Calculated properties

Al<sub>2</sub>Ga<sub>2</sub>Ag<sub>3</sub>CuTe<sub>8</sub> (No. 5) / PET-OMAD-S (machine-learned potential) / shear modulus (Hill average): 18.05 GPa / Young's modulus (Hill average): 48.20 GPa / highest zone-centre vibration of the computed cell: 306.2 cm⁻¹ / energy of mixing from Cu2GaAlTe4 and Ag2GaAlTe4 in the I-42m structure: 3.454 meV/atom / Poisson's ratio (Hill average): 0.335 / longitudinal speed of sound in a polycrystal: 3.582 km/s